DFT results

| Compound | Space group | Method | Result |
|---|---|---|---|
| NbW3 | Fm-3m | r²SCAN | elastic stiffness c44 109.9 GPa; polycrystalline Poisson's ratio ν (Hill average) 0.307; v_L (polycrystal) 5.247 km s⁻¹; aggregate shear-wave velocity V_S 2.767 km s⁻¹; Θ_D (elastic) 362.9 K |
| NiAuAgIn2 | P3m1 | MACE-MPA-0 (machine-learned potential) | elastic stiffness c44 24.10 GPa; polycrystalline Poisson's ratio ν (Hill average) 0.377; v_L (polycrystal) 3.219 km s⁻¹; aggregate shear-wave velocity V_S 1.430 km s⁻¹; Θ_D (elastic) 177.6 K |
| KMgAsCl6 | P312 | PET-MAD-S 1.6 (machine-learned potential) | elastic stiffness c44 9.07 GPa; polycrystalline Poisson's ratio ν (Hill average) 0.292; v_L (polycrystal) 3.657 km s⁻¹; aggregate shear-wave velocity V_S 1.981 km s⁻¹; Θ_D (elastic) 216.4 K |
| AgRhS2 | P-3m1 | GGA-PBEsol | elastic stiffness c44 2.63 GPa; polycrystalline Poisson's ratio ν (Hill average) 0.449 |
| BaPtZnAl2 | I4mm | SevenNet-l3i5 (machine-learned potential) | elastic stiffness c44 24.33 GPa; polycrystalline Poisson's ratio ν (Hill average) 0.345; v_L (polycrystal) 3.656 km s⁻¹; aggregate shear-wave velocity V_S 1.778 km s⁻¹; Θ_D (elastic) 211.2 K |
| Ag2Ni5 | I4/mmm | EAM (force field) | elastic stiffness c44 66.28 GPa; polycrystalline Poisson's ratio ν (Hill average) 0.343; v_L (polycrystal) 4.214 km s⁻¹; aggregate shear-wave velocity V_S 2.061 km s⁻¹; Θ_D (elastic) 293.8 K |
| CaNi2SiAs | I4mm | PET-OMat-S (machine-learned potential) | elastic stiffness c44 59.40 GPa; polycrystalline Poisson's ratio ν (Hill average) 0.279; v_L (polycrystal) 5.510 km s⁻¹; aggregate shear-wave velocity V_S 3.050 km s⁻¹; Θ_D (elastic) 402.6 K |
| Li2CdGeBr6 | R3 | PET-OMat-S (machine-learned potential) | elastic stiffness c44 10.61 GPa; polycrystalline Poisson's ratio ν (Hill average) 0.317; v_L (polycrystal) 3.066 km s⁻¹; aggregate shear-wave velocity V_S 1.587 km s⁻¹; Θ_D (elastic) 176.3 K |